Calculated properties

Crystal	Symmetry	System	Method	Remark	Result	lab value
As$_{4}$HfMo	Cm, No. 8	(0 1 0) surface, 6.7 Å thick film	RPBE	doubtful: it includes the strain energy of another functional's geometry	surface energy σ 1.28 J m-2	-
CsCl-type cesium iodide	Pm$\bar{3}$m, No. 221	(1 1 0) surface, 16.5 Å thick film	r2SCAN	-	EA 1.13 eV	CsI (Pm-3m): electron affinity 0.1 eV
Si2C	Imm2	-	PBE	-	electronic density of states near the Fermi level (within about 0.2 eV) 0.139 states/eV per atom	-
Al$_{3}$Cu$_{2}$	-	(010)-oriented film, approx. thickness: 9 Å, orientation: {331} (parent cubic basis)	PBEsol	-	cell length a 2.801 Å; unit-cell parameter b 11.29 Å; average nearest-neighbor distance 2.508 Å; thickness excluding van der Waals radii 7.883 Å	-
Ge$_{2}$SiSn	P$\bar{4}$m2, No. 115	neutral Si vacancy (V$_{\mathrm{Si}}$), 32-site supercell, all Δμ = 0 relative to the elemental phases	r2SCAN	doubtful	ΔE$_{f}$ 2.70 eV	-
NbV	Pm$\bar{3}$m, No. 221	-	PET-OMat-S (machine-learned potential)	doubtful: the cell and its end members may not have kept one structure	mixing enthalpy (reference states: V and Nb, both in space group Im$\bar{3}$m) 63.69 meV atom⁻¹	-
diamond-cubic Ge	Fd-3m	(001) surface, 4.3 Å film, hydrogen-capped	PBE+D3(BJ)	-	E$_{vac}$ − E$_{VBM}$ 5.38 eV	-
CNZr$_{2}$	R$\bar{3}$m, No. 166	Cl-on-N substitution (Cl$_{\mathrm{N}}$), 1 out of 7	SevenNet-0 (machine-learned potential)	-	substitution energy E$_{sub}$ 2.01 eV	-